Computed values

Calculations on a Zn atom (bonded to 3 O and 1 H; to 4 O without the defect; 1.65 Å from the defect) at an O vacancy holding one H (charge -1; as H on metal; the missing O was bonded to 1 Ga and 2 Zn; nearest metals Zn at 1.6 Å, Ga at 1.7 Å, Zn at 2.1 Å, Zn at 2.8 Å and Zn at 3.7 Å) in underdense amorphous InGaZnO4 of density 5.24 g/cm³ with r2SCAN (remark: such values missed their lab check; a learned potential made the glass; it may ionize in a larger cell; metals trap two of the electrons, and in HSE06 such forms are almost never as stable as charge +1) yield a ⁶⁷Zn quadrupolar coupling constant C_Q of -25.3 MHz and a η (EFG) of 0.15.